Computed values

With B2GP-PLYP-D3(BJ)//ωB97X-D3(BJ), we obtain for the gas-phase dissociative electron attachment e⁻ + SnCl2(OH)2 → SnCl(OH)2⁻ + Cl (remark: not checked against measurements) a thermochemical threshold at 0 K of 0.13 eV.

With r²SCAN-D4//ωB97X-D3(BJ), we obtain for the gas-phase dissociative ionization e⁻ + TaCl4(SMe) → TaCl3(SMe) + Cl⁺ + 2 e⁻ (remark: not checked against measurements) a thermochemical threshold at 0 K of 16.77 eV.

Calculations on the gas-phase dissociative electron attachment e⁻ + BCl2(NH2) → BCl(NH2) + Cl⁻ with CCSD(T)//ωB97X-D3(BJ) (remark: not checked against measurements) yield a thermochemical threshold at 0 K of 1.62 eV.

With B2GP-PLYP-D3(BJ)//ωB97X-D3(BJ), we obtain for the gas-phase dissociative electron attachment e⁻ + SiH2F2 → SiH2F + F⁻ (remark: not checked against measurements) a thermochemical threshold at 0 K of 3.41 eV.

With CCSD(T)//ωB97X-D3(BJ), we obtain for the gas-phase ion-pair formation e⁻ + AlH(NEt2) → AlH⁻ + NEt2⁺ (rearranged) + e⁻ (remark: not checked against measurements) a thermochemical threshold at 0 K of 7.36 eV.

Calculations on the gas-phase dissociative electron attachment e⁻ + SnMe3Br → SnMe3 + Br⁻ with PBE0-D3(BJ)//ωB97X-D3(BJ) (remark: not checked against measurements) yield a thermochemical threshold at 0 K of 0.44 eV.

Calculations on the gas-phase dissociative ionization e⁻ + RuO2(OH)2 → RuO2(OH) + OH⁺ + 2 e⁻ with PBE0-D3(BJ)//ωB97X-D3(BJ) (remark: not checked against measurements) yield a thermochemical threshold at 0 K of 15.73 eV.

With r²SCAN-D4//ωB97X-D3(BJ), we obtain for the gas-phase dissociative electron attachment e⁻ + Rh(iPr-amd)(CO)2 → Rh(CO)2⁻ + iPr-amd (iPr-amd: N,N'-diisopropylacetamidinato) (remark: not checked against measurements) a thermochemical threshold at 0 K of 1.74 eV.

Calculations on the GaO + Cl⁻ channel of DEA to gaseous GaOCl with PBE0-D3(BJ)//ωB97X-D3(BJ) (remark: not checked against measurements) yield a thermochemical threshold at 0 K of 0.11 eV.

With r²SCAN-D4//ωB97X-D3(BJ), we obtain for the gas-phase reaction e + CrS → Cr⁺ + S + 2e (remark: not checked against measurements) a thermochemical threshold at 0 K of 10.71 eV.

Calculations on dissociative electron capture by gaseous PbBr2 to give PbBr⁻ and atomic bromine with PBE0-D3(BJ)//ωB97X-D3(BJ) (remark: not checked against measurements) yield a thermochemical threshold at 0 K of 1.63 eV.

Calculations on the CBr3 + I⁻ channel of DEA to gaseous CBr3I with PBE0-D3(BJ)//ωB97X-D3(BJ) (remark: not checked against measurements) yield a thermochemical threshold at 0 K of -1.41 eV.

With PBE0-D3(BJ)//ωB97X-D3(BJ), we obtain for the process RuH2F(g) + e⁻ → RuH2⁺(g, rearranged) + F(g) + 2e⁻ (remark: not checked against measurements; a species has a lower, rearranged form) a thermochemical threshold at 0 K of 11.51 eV.

With ωB97M-V//ωB97X-D3(BJ), we obtain for the CrF + O⁻ channel of DEA to gaseous CrOF (remark: not checked against measurements; unsure, as CCSD(T) disagrees) a thermochemical threshold at 0 K of 3.37 eV.

With B2GP-PLYP-D3(BJ)//ωB97X-D3(BJ), we obtain for the gas-phase dissociative electron attachment e⁻ + MoPhF5 → MoPhF4 + F⁻ (remark: not checked against measurements) a thermochemical threshold at 0 K of -0.33 eV.

With PBE0-D3(BJ)//ωB97X-D3(BJ), we obtain for the gas-phase ion-pair formation e⁻ + iPr-amd → CH3CNCH(CH3)2⁺ + NiPr⁻ + e⁻ (parent molecule: the neutral radical of the N,N'-diisopropylacetamidinato ligand) (remark: not checked against measurements) a thermochemical threshold at 0 K of 8.71 eV.

With PBE0-D3(BJ)//ωB97X-D3(BJ), we obtain for the gas-phase dissociative ionization e⁻ + InMe2(NEt2) → InMe2⁺ + NEt2 + 2 e⁻ (remark: not checked against measurements) a thermochemical threshold at 0 K of 8.30 eV.

Calculations on the dissociative (e,2e) reaction of gas-phase CH3Br leading to neutral CH3 and the Br⁺ ion with CCSD(T)//ωB97X-D3(BJ) yield a thermochemical threshold at 0 K of 14.57 eV.

Calculations on O⁻ formation from gaseous PO2H by electron-induced ion-pair dissociation, leaving P(O)H⁺ with CCSD(T)//ωB97X-D3(BJ) (remark: not checked against measurements) yield a thermochemical threshold at 0 K of 14.71 eV.

With r²SCAN-D4//ωB97X-D3(BJ), we obtain for the gas-phase dissociative ionization e⁻ + StBu → (CH3)2CS + CH3⁺ + 2 e⁻ (parent molecule: tert-butanethiyl radical) (remark: not checked against measurements) a thermochemical threshold at 0 K of 11.36 eV.

Calculations on the gas-phase dissociative electron attachment e⁻ + Ta(iPr)Cl4 → TaCl4⁻ + iPr with r²SCAN-D4//ωB97X-D3(BJ) (remark: not checked against measurements; a ground state's spin is unsure) yield a thermochemical threshold at 0 K of 0.26 eV.

With ωB97M-V//ωB97X-D3(BJ), we obtain for the F⁺ + CH2CHCF2CF2 + 2e⁻ channel in electron ionization of gaseous C2F5CH=CH2 (parent molecule: 3,3,4,4,4-pentafluoro-1-butene) a thermochemical threshold at 0 K of 22.83 eV.

With PBE0-D3(BJ)//ωB97X-D3(BJ), we obtain for Br⁻ formation from gaseous IrBr(CO)3 by electron-induced ion-pair dissociation, leaving Ir(CO)3⁺ (remark: not checked against measurements) a thermochemical threshold at 0 K of 7.98 eV.

With ωB97M-V//ωB97X-D3(BJ), we obtain for the gas-phase dissociative electron attachment e⁻ + Mo(O)MeCl → Mo(O)Me + Cl⁻ (remark: not checked against measurements) a thermochemical threshold at 0 K of 1.08 eV.